| crystal | system | functional | remark | initial-state contribution to the Zn 1s binding energy shift from the average over Zn atoms in the defect-free film [eV] | Zn 1s BE shift (initial state only, same atom, defective minus pristine) [eV] |
|---|---|---|---|---|---|
| amorphous In-Zn mixed oxide with a molar In-to-Zn ratio of 1:5 | Zn atom (bonded to 4 O; 3.68 Å from the defect) at an O vacancy holding one H (charge -1; as H on metal; the missing O was bonded to 4 Zn; nearest metals Zn at 1.9 Å, Zn at 1.9 Å, Zn at 2.0 Å, Zn at 2.5 Å and In at 3.0 Å) | r2SCAN meta-GGA | not checked against measurements; a learned potential made the glass; it may ionize in a larger cell; metals trap two of the electrons, and in HSE06 such forms are almost never as stable as charge +1; without the cell's charged background, about 0.2 eV higher per unit of positive charge; with the core hole its sign may differ | -0.34 | -0.56 |
| amorphous Ga-Zn mixed oxide with a molar Ga-to-Zn ratio of 2:1 | Zn atom (bonded to 5 O and 1 H; to 5 O without the defect; 1.82 Å from the defect) at interstitial H (charge -1; as H on metal; nearest metals Ga at 1.6 Å, Zn at 1.8 Å, Ga at 2.9 Å, Ga at 3.2 Å and Zn at 3.2 Å) | r2SCAN meta-GGA | not checked against measurements; a learned potential made the glass; usually not the lowest form at this charge; without the cell's charged background, about 0.2 eV higher per unit of positive charge; with the core hole its sign may differ | -0.01 | 0.09 |
| amorphous Ga-Zn mixed oxide with a molar Ga-to-Zn ratio of 1:1 | Zn atom (bonded to 4 O; 3.96 Å from the defect) (the lower in shift of 2 such) at an O vacancy holding one H (charge +1; as H on metal; the missing O was bonded to 3 Ga; nearest metals Ga at 1.9 Å, Ga at 2.4 Å, Ga at 2.8 Å, Zn at 2.9 Å and Zn at 3.4 Å) | r2SCAN meta-GGA | not checked against measurements; a learned potential made the glass; without the cell's charged background, about 0.2 eV higher per unit of positive charge; with the core hole its sign may differ | -0.08 | 0.02 |
| amorphous Ga-Zn mixed oxide with a molar Ga-to-Zn ratio of 1:5 | Zn atom (bonded to 4 O; 3.19 Å from the defect) at an O vacancy (charge +2; the missing O was bonded to 5 Zn; nearest metals Zn at 2.3 Å, Zn at 2.3 Å, Zn at 2.4 Å, Zn at 2.6 Å and Zn at 2.7 Å) | r2SCAN meta-GGA | not checked against measurements; a learned potential made the glass; includes a lasting rearrangement of the glass; without the cell's charged background, about 0.2 eV higher per unit of positive charge; with the core hole its sign may differ | -0.26 | 0.19 |
| amorphous In-Zn oxide (In:Zn = 1:1) | Zn atom (with a share of the trapped electrons; neighbours O at 1.98 and 1.98 Å; H at 1.67 Å; nearest metal In at 2.57 Å; 1.53 Å from the defect) at an O vacancy with one H 2.0 Å away (charge -1; as H on metal; the missing O was bonded to 3 In and 1 Zn; the metals nearest to the vacant site are Zn at 1.5 Å, In at 2.0 Å, In at 2.3 Å, In at 2.8 Å and In at 3.0 Å) | r2SCAN meta-GGA | not checked against measurements; a learned potential made the glass; it may ionize in a larger cell; metals trap two of the electrons, and in HSE06 such forms are almost never as stable as charge +1; without the cell's charged background, about 0.2 eV higher per unit of positive charge; with the core hole its sign may differ | 1.42 | 1.22 |
| amorphous Ga-Zn mixed oxide with a molar Ga-to-Zn ratio of 1:2 | Zn atom (bonded to 4 O; 3.52 Å from the defect) at interstitial H (charge +1; as a hydroxyl; nearest metals Ga at 2.5 Å, Zn at 2.5 Å, Zn at 2.8 Å, Ga at 3.0 Å and Zn at 3.3 Å) | r2SCAN meta-GGA | not checked against measurements; a learned potential made the glass; includes a lasting rearrangement of the glass; without the cell's charged background, about 0.2 eV higher per unit of positive charge; with the core hole its sign may differ | 0.54 | -0.07 |
| amorphous InGaZnO<sub>4</sub> | Zn atom (bonded to 4 O; 3.75 Å from the defect) at an O vacancy (charge +2; the missing O was bonded to 1 In and 2 Zn; nearest metals Zn at 2.0 Å, In at 2.2 Å, Zn at 2.4 Å, Ga at 2.7 Å and Ga at 2.7 Å) | r2SCAN meta-GGA | not checked against measurements; a learned potential made the glass; without the cell's charged background, about 0.2 eV higher per unit of positive charge; with the core hole its sign may differ | -0.06 | -0.17 |
| a-InGaZnO (In:Ga:Zn = 1:3:6) | Zn atom (bonded to 4 O; 2.76 Å from the defect) at an O vacancy (charge +2; the missing O was bonded to 1 Ga and 3 Zn; nearest metals Zn at 2.0 Å, Zn at 2.5 Å, Zn at 2.8 Å, Zn at 2.8 Å and Ga at 3.0 Å) | r2SCAN meta-GGA | not checked against measurements; a learned potential made the glass; includes a lasting rearrangement of the glass; without the cell's charged background, about 0.2 eV higher per unit of positive charge; with the core hole its sign may differ | 0.71 | 0.33 |
| amorphous In-Zn oxide (In:Zn = 2:1) | Zn atom (neighbours O at 1.93, 1.94 and 2.06 Å; H at 1.74 Å; nearest metal Zn at 2.85 Å; 1.74 Å from the defect) at interstitial H (charge -1; as H on metal; nearest metals Zn at 1.7 Å, In at 1.9 Å, Zn at 2.8 Å, Zn at 3.0 Å and Zn at 3.4 Å) | r2SCAN meta-GGA | not checked against measurements; a learned potential made the glass; usually not the lowest form at this charge; includes a lasting rearrangement of the glass; without the cell's charged background, about 0.2 eV higher per unit of positive charge; with the core hole its sign may differ | 0.73 | 0.48 |
| amorphous In-Zn mixed oxide with a molar In-to-Zn ratio of 1:3 | Zn atom (bonded to 3 O; to 4 O without the defect; 1.53 Å from the defect) at an O vacancy (charge 0; the missing O was bonded to 1 In and 3 Zn; nearest metals Zn at 1.5 Å, Zn at 1.5 Å, In at 2.1 Å, Zn at 2.5 Å and Zn at 3.0 Å) | r2SCAN meta-GGA | not checked against measurements; a learned potential made the glass; it may ionize in a larger cell; with the core hole its sign may differ | 0.61 | 0.88 |
| a-InGaZnO (In:Ga:Zn = 1:1:4) | Zn atom (bonded to 5 O; 3.87 Å from the defect) at an O vacancy holding two H (charge 0; as two H on metals; the missing O was bonded to 2 In and 2 Zn; nearest metals In at 2.0 Å, Zn at 2.1 Å, Zn at 2.2 Å, In at 2.9 Å and Ga at 3.1 Å) | r2SCAN meta-GGA | not checked against measurements; a learned potential made the glass; with the core hole its sign may differ | -0.33 | 0.24 |
| a-InGaZnO (In:Ga:Zn = 2:1:3) | Zn atom (bonded to 4 O; 3.66 Å from the defect) at an O vacancy with one H 3.6 Å away (charge -1; as H on metal; the missing O was bonded to 1 In, 2 Ga and 1 Zn; the metals nearest to the vacant site are Ga at 1.3 Å, In at 1.7 Å, Zn at 2.7 Å, Ga at 3.1 Å and Zn at 3.3 Å) | r2SCAN meta-GGA | not checked against measurements; a learned potential made the glass; metals trap two of the electrons, and in HSE06 such forms are almost never as stable as charge +1; without the cell's charged background, about 0.2 eV higher per unit of positive charge; with the core hole its sign may differ | 0.11 | -0.08 |